Calculated properties

We ran r2SCAN+D3(BJ) on ordered KNa0.5Li0.5S0.5Se0.5 (Pmm2) (under biaxial strain of +0.5% in the (100) plane) and found that its energy relative to the unstrained cell is 0.225 meV/atom and its mean in-plane stress, positive in tension is 0.286 GPa. When monoclinic gallium(II) telluride is calculated with r2SCAN+D3(BJ), the lowest optical phonon at the zone centre (negative if imaginary) is 41.06 cm⁻¹. When Be3HgTe4 (P-43m) is calculated with r2SCAN, the lowest optical phonon at the zone centre (negative if imaginary) is 51.99 cm⁻¹ and the birefringence (extraordinary less ordinary index) is 0.000. When cinnabar (mercuric sulfide) (under biaxial strain of -4.5% in the (10-10) plane) is calculated with PBEsol on HSE06 bands + SOC, the electron mobility at 300 K (mean over directions) is 54.22 cm²/(V s), the electron mobility at 300 K (in the strained plane, on average) is 59.20 cm²/(V s), the electron mobility at 300 K (normal to the strained plane) is 44.26 cm²/(V s), the hole mobility at 300 K (mean over directions) is 24.43 cm²/(V s), the hole mobility at 300 K (in the strained plane, on average) is 29.03 cm²/(V s) and the hole mobility at 300 K (normal to the strained plane) is 15.21 cm²/(V s). Experimentally, unstrained HgS (cinnabar (α, hexagonal), P3121) has an electron mobility of 45 cm²/(V s).